r2SCAN+rVV10 predicts that KAgTe [Pnma] has a ρ_calc of 5.36 g/cm³, a formation energy ΔEcp relative to the most competing phases of 12 meV/atom and a cohesive energy of 2.93 eV/atom.
DFT-r2SCAN gives LaCu2In [Fm-3m] a formation energy of -0.29 eV/atom.
RPBE gives FeCo₆Al₅(110) surface [Cmmm] a surface energy of 2.27 J m-2.
r2SCAN+rVV10 predicts that Ba₆ZrS₈ [Fm-3m] has a shear modulus of elasticity of 26 GPa and a modulus of elasticity of 65 GPa.
DFT-HSE06 predicts that ordered Rb₀.₅K₁.₅SeO₃ [P-3] has a calculated direct gap Eg^dir of 5.91 eV.
r2SCAN+rVV10 predicts that Gd₆WO₁₂ [R-3] has a formation energy of -3.58 eV/atom. In the lab, Gd6WO12 (phase not stated) shows a formation enthalpy of -6410.3 kJ/mol (298 K).
DFT-r2SCAN predicts that a dilute Pt solute in Ti₅MoN₆ [C2/m] has a solution energy of Pt of 4.05 eV, a Pt solution enthalpy at saturation of 4.75 eV and a Pt solute misfit volume ΔV of 5.7 Å3.
DFT-r2SCAN predicts that MnGaAl₂ [P4₂/mnm] has an average volume per atom of 16.3 Å³/atom.
DFT-HSE06 gives SrUO3 [Pnma] a calculated direct gap Eg^dir of 2.45 eV.
DFT-HSE06 predicts that CrVO4-type FePO₄ has a calculated band-gap energy of 3.45 eV.
DFT-r2SCAN gives Ta₅GeSi₂(111) surface [I4/mcm] a surface energy of 2.71 J m-2.
RPBE predicts that Hf₆N₅(10-1) surface [C2/m] (remark: on (10−1), next to Hf) has an Ea(H₂(g) dissociative adsorption, RPBE) of 0.42 eV, a transition-state energy ETS for dissociative adsorption of H₂ with the RPBE functional of 0.42 eV and a RPBE dissociative adsorption energy of H₂ (adjacent fragments) of -0.82 eV.